DFT results

Formula, Symmetry, Functional, Absorptive part ε_2 of the interband dielectric function averaged from 800 to 2500 nm
V2Ru5Rh, I4/mmm, r2SCAN meta-GGA, 68